Simulation summary

Ba₁₂HfO₂₀ (I4/mmm, #139) by r2SCAN → density 5.94 g/cm3, energy above the lowest-energy combination of other phases 37 meV atom⁻¹, cohesive energy E_c 5.15 eV/atom
SnRu₂Sc₄Ba (Cmcm, #63) by r2SCAN+rVV10 → density 5.63 g/cm3, energy above the lowest-energy combination of other phases 8 meV atom⁻¹, cohesive energy E_c 5.09 eV/atom, DOS at the Fermi level 0.44 per eV per atom